First-principles data

| formula | symmetry | case | functional | remark | result |
|---|---|---|---|---|---|
| cubic copper (Cu) | Fm3̄m | interstitial C paired with Mg substituting for Cu, 2.12 Å pair in a 108-site cell, 4 host atoms common to both first shells, C–Cu coordination number 5 | r2SCAN | not checked against measurements; may not be converged with the k-mesh | E_b (positive if bound) -0.031 eV |
| one Cr atom on free-standing monolayer 1H-MoSe2 with O in place of one Se of the upper face | - | - | RPBE on r2SCAN+rVV10 geometries | the same calculation in r2SCAN+rVV10 missed its lab check | binding strength at the deepest site, measured from the isolated atom (positive if bound) 0.81 eV; saddle-point energy for permeation relative to the free atom 1.04 eV; energy relative to an adatom on the pristine sheet at its deepest site -0.17 eV; saddle-point energy for permeation through the sheet, relative to an adatom on the pristine sheet 1.69 eV |
| 1T-TiS₂ monolayer, free-standing, with adjacent upper-face and lower-face S vacancies at minimum separation and one Al atom | - | - | r2SCAN+rVV10 | this method missed its lab check; the empty opening is metastable | binding strength at the deepest site, measured from the isolated atom (positive if bound) 3.13 eV; saddle-point energy for permeation relative to the free atom -1.78 eV; E_f at the lowest-energy site (μ_Al = bulk Al) 0.60 eV; energy change on moving one Al atom from the bulk to the transition state for crossing the sheet 1.95 eV; energy relative to an adatom on the pristine sheet at its deepest site 0.39 eV; saddle-point energy for permeation through the sheet, relative to an adatom on the pristine sheet 1.74 eV |
| one Rh atom on unsupported monolayer h-BN with a hole formed by removing one N and its three neighbours, its 6 rim atoms each bonded to one H | - | - | RPBE on r2SCAN+rVV10 geometries | the same calculation in r2SCAN+rVV10 missed its lab check | binding strength at the deepest site, measured from the isolated atom (positive if bound) 0.69 eV; saddle-point energy for permeation relative to the free atom -0.17 eV; energy relative to an adatom on the pristine sheet at its deepest site -0.09 eV; saddle-point energy for permeation through the sheet, relative to an adatom on the pristine sheet 0.42 eV |
| one Sc atom on free-standing monolayer h-BN with an isolated B vacancy, rim-substituted by 3 O atoms | - | - | rev-vdW-DF2 on r2SCAN+rVV10 geometries | the same calculation in r2SCAN+rVV10 missed its lab check | binding strength at the deepest site, measured from the isolated atom (positive if bound) 1.47 eV; saddle-point energy for permeation relative to the free atom 0.35 eV; energy relative to an adatom on the pristine sheet at its deepest site -0.93 eV; saddle-point energy for permeation through the sheet, relative to an adatom on the pristine sheet 0.89 eV |
| one Ti atom on free-standing monolayer 1H-MoS2 with O in place of one S of the upper face | - | - | RPBE on r2SCAN+rVV10 geometries | the same calculation in r2SCAN+rVV10 missed its lab check; a lower state that displaces an atom of the sheet isn't counted | binding strength at the deepest site, measured from the isolated atom (positive if bound) 2.99 eV; energy relative to an adatom on the pristine sheet at its deepest site -0.90 eV |
| 1T-HfS₂ monolayer, free-standing, with adjacent upper-face and lower-face S vacancies at minimum separation and one Ag atom | - | - | r2SCAN+rVV10 | this method missed its lab check | binding strength at the deepest site, measured from the isolated atom (positive if bound) 3.13 eV; saddle-point energy for permeation relative to the free atom -1.57 eV; E_f at the lowest-energy site (μ_Ag = bulk Ag) 0.03 eV; energy change on moving one Ag atom from the bulk to the transition state for crossing the sheet 1.60 eV; energy relative to an adatom on the pristine sheet at its deepest site -1.67 eV; saddle-point energy for permeation through the sheet, relative to an adatom on the pristine sheet -0.11 eV |
| one Co atom on a free-standing 1H-WSe₂ sheet with an isolated W vacancy | - | - | HSE06+rVV10 on r2SCAN+rVV10 geometries | the same calculation in r2SCAN+rVV10 missed its lab check | binding strength at the deepest site, measured from the isolated atom (positive if bound) 6.47 eV; energy relative to an adatom on the pristine sheet at its deepest site -5.68 eV |
| Ir | Fm-3m | H-O pair (interstitial H and O off-centre on a vacant Ir site), 108-site supercell | RPBE on rescaled r2SCAN geometries | not checked against measurements; may include binding to the vacancy beside O | binding energy of the lowest-energy configuration found (positive = attractive) 0.873 eV |
| single H atom on freestanding graphene with a pore formed by removing one C₆ ring and replacing the 6 edge atoms with N | - | - | HSE06-D3(BJ) on r2SCAN+rVV10 geometries | barely checked against measurements | energy released on binding the free atom at its most stable site 3.35 eV; energy relative to ½ H2 (at its deepest site) -1.09 eV; energy relative to an adatom on the pristine sheet (at its deepest site) -2.58 eV |
| K adatom on free-standing single-layer 1H-MoS₂ with a 21.8° tilt boundary of 5- and 7-fold rings containing Mo-Mo bonds | - | - | r2SCAN+rVV10 | this method missed its lab check | binding strength at the deepest site, measured from the isolated atom (positive if bound) 3.40 eV; saddle-point energy for permeation relative to the free atom 4.36 eV; E_f at the lowest-energy site (μ_K = bulk K) -2.48 eV; energy change on moving one K atom from the bulk to the transition state for crossing the sheet 5.28 eV; energy relative to an adatom on the pristine sheet at its deepest site -1.46 eV; saddle-point energy for permeation through the sheet, relative to an adatom on the pristine sheet 6.30 eV |
| one Cr atom on free-standing pristine hexagonal bilayer SiO2 | - | - | RPBE on r2SCAN+rVV10 geometries | the same calculation in r2SCAN+rVV10 missed its lab check | binding strength at the deepest site, measured from the isolated atom (positive if bound) -0.17 eV; saddle-point energy for permeation relative to the free atom 1.19 eV |
| one Ta atom on free-standing pristine monolayer 1T-HfS2 | - | - | RPBE on r2SCAN+rVV10 geometries | the same calculation in r2SCAN+rVV10 missed its lab check; may not be converged | binding strength at the deepest site, measured from the isolated atom (positive if bound) 4.68 eV; saddle-point energy for permeation relative to the free atom -2.29 eV |
| lone Zr atom on substrate-free pristine single-layer graphene | - | - | rev-vdW-DF2 on r2SCAN+rVV10 geometries | the same calculation in r2SCAN+rVV10 missed its lab check | binding strength at the deepest site, measured from the isolated atom (positive if bound) 2.15 eV; saddle-point energy for permeation relative to the free atom 4.62 eV |
| one Li atom on free-standing pristine monolayer 1T-PtSe2 | - | - | r2SCAN+rVV10 | this method missed its lab check | binding strength at the deepest site, measured from the isolated atom (positive if bound) 2.09 eV; saddle-point energy for permeation relative to the free atom -0.22 eV; E_f at the lowest-energy site (μ_Li = bulk Li) -0.47 eV; energy change on moving one Li atom from the bulk to the transition state for crossing the sheet 1.40 eV |
| one Rh atom on a free-standing 1H-MoS₂ sheet with an isolated Mo vacancy | - | - | HSE06+rVV10 on r2SCAN+rVV10 geometries | the same calculation in r2SCAN+rVV10 missed its lab check | binding strength at the deepest site, measured from the isolated atom (positive if bound) 9.39 eV; saddle-point energy for permeation relative to the free atom -5.32 eV; energy relative to an adatom on the pristine sheet at its deepest site -6.75 eV; saddle-point energy for permeation through the sheet, relative to an adatom on the pristine sheet -2.68 eV |